MgGa2O4 (Pnma), +1.12% shear strain between [100] and [010]
functional: HSE06
calculated smallest direct gap: 4.930 eV

tetragonal Fe7Al (I4/mmm), under biaxial strain of +3.6% in the (001) plane, other dimensions fixed
functional: MACE-MPA-0 (machine-learned potential)
energy relative to the unstrained cell: 34.76 meV/atom
mean in-plane stress, positive in tension: 11.89 GPa

trigonal Cr2TaWN4 (P3)
functional: PBEsol
net magnetic moment: 0.2 μB per atom

monoclinic SnGe2SSe5 (Cm)
functional: r2SCAN+D3(BJ)
volume: 24 Å³ per atom

orthorhombic Na3AsS4 (Pmn21)
functional: HSE06
calculated smallest direct gap: 3.527 eV

rhombohedral CO2 (R-3m)
functional: OFR2
mean electron effective mass: 0.77 electron masses

monoclinic Ga5Al3P6As2 (Cm)
functional: r²SCAN
volume: 21 Å³ per atom

monoclinic CH4N2S (P21/c), under 8 GPa
functional: HSE06+D3
remark: doubtful: two programs disagree under rVV10
mean electron effective mass: 0.95 electron masses

orthorhombic Cs2Mg2Zn6As3P3 (Fmm2), ordering with Fmm2 symmetry, 57% of pairs unlike
functional: WC
remark: doubtful: it includes the strain energy of another functional's geometry
formation energy: -0.4 eV per atom

hexagonal CS2 (P63/mmc), under 1.5 GPa
functional: MS-PBEl
remark: doubtful: it includes the strain energy of another functional's geometry
enthalpy relative to the Pnma structure: 1520 meV/atom

Pt4MgGa5 (Cm)
functional: r²SCAN
shortest distance from Pt to its first shell of neighbours: 2.502 Å
longest distance from Pt to its first shell of neighbours: 3.080 Å

triclinic C6H12S2 (P-1)
functional: r²SCAN
calculated smallest direct gap: 2.522 eV

cubic HfO2 (Pa-3)
functional: MS2
median energy of the optical transitions: 8.698 eV

rhombohedral Sc3Ag3CrSe8 (R-3m)
functional: PET-OMat-S (machine-learned potential)
formation energy: -0.9 eV per atom

orthorhombic Ti3Cu2NiGa2Al (Amm2)
functional: SevenNet-0 (machine-learned potential)
volume: 14 Å³ per atom

rhombohedral Ni2CrAl3O8 (R-3m)
functional: r²SCAN
net magnetic moment: 0.5 μB per atom